Computed values

According to r2SCAN, NiCuRb2Cl6 [P-3m1, #164] (remark: doubtful) has a spin polarization around the Fermi energy of -99.99 %.